V_O with added S near the a-Al2O3/a-InGaZnO4 interface, within non-crystalline InGaZnO4, 2.4 Å from interface no. 1 / HISS (remark: one site in one model; includes a wider rearrangement of the stack; the same calculation in HSE06 missed its lab check) / transition level above valence band of amorphous InGaZnO4 (+4/0): 2.28 eV / transition level above valence band of amorphous InGaZnO4 (+2/0): 2.26 eV
Mg on Ga's site near the interface of amorphous SiO2 on amorphous InGaZnO4 (model 2), 3.9 Å into the amorphous InGaZnO4 from interface 1 / TASK (remark: one site in one model; the same calculation in HSE06 missed its lab check) / transition level above valence band of amorphous InGaZnO4 (+1/-1): 0.35 eV